Within LDA on r²SCAN+rVV10 geometries, a free-standing (101) film of 12 cation layers cut from polar orthorhombic (Pca21) HfO2 (polar axis c, bare) (remark: not checked against measurements) is found to have a total energy of the corresponding bulk phase relative to the bulk m-phase (P21/c) of 48.6 meV per cation.